DFT results

Crystal	Symmetry	System	Functional	Result
CdCu3S3Se	Amm2, no. 38	-	PET-MAD-S 1.6 (machine-learned potential)	lowest optical phonon frequency at Γ (imaginary shown as negative) 43.17 cm-1
SnSSe	-	sheet	DFT-LDA	lowest optical phonon frequency at Γ (imaginary shown as negative) -103.8 cm-1
epsilon-iron monosilicide	-	uniaxial strain ∥ [111]: -4.5%	GGA-PBEsol	lowest optical phonon frequency at Γ (imaginary shown as negative) 212.0 cm-1
MoSe2	-	sheet, +1% biaxial strain in its plane	MACE-MPA-0+D3(BJ) (machine-learned potential)	lowest optical phonon frequency at Γ (imaginary shown as negative) 151.4 cm-1
wurtzite magnesium telluride	P6_3mc, no. 186	initial structure: wurtzite	GGA-PBEsol	lowest optical phonon frequency at Γ (imaginary shown as negative) 36.35 cm-1; average electronic part of the relative permittivity 5.574
NbTa3	Cmmm	-	WC	lowest optical phonon frequency at Γ (imaginary shown as negative) 66.36 cm-1
ZrWO4F2	Pmmm	-	PET-OMAD-S (machine-learned potential)	lowest optical phonon frequency at Γ (imaginary shown as negative) -208.6 cm-1
CsCu2Br3	Cmcm, no. 63	biaxially strained by -3.6% in the (001) plane	GGA-PBE	lowest optical phonon frequency at Γ (imaginary shown as negative) -25.07 cm-1; average electronic part of the relative permittivity 3.621; mean long-wavelength refractive index 1.903